{"compound": "Y5Fe2Te2", "space_group": "Cmcm", "system": "(021) surface, ending in Y over Y and YTe", "method": "r2SCAN+rVV10", "mean tensile surface stress (τ11 + τ22)/2 [N/m]": 0.8}
{"compound": "YPtZn", "space_group": "Pnma", "system": "(001) surface, ending in Y over Pt", "method": "DFT-r2SCAN", "mean tensile surface stress (τ11 + τ22)/2 [N/m]": 0.6}
{"compound": "Sr3GaP3", "space_group": "Cmce", "system": "(201) surface, ending in Sr over P, P, Sr and Ga", "method": "r2SCAN+rVV10", "mean tensile surface stress (τ11 + τ22)/2 [N/m]": 0.6}
{"compound": "ε-ditungsten carbide", "system": "(10-10) surface, top layer half a plane of W2C, then W2C", "method": "DFT-r2SCAN", "mean tensile surface stress (τ11 + τ22)/2 [N/m]": 1.6}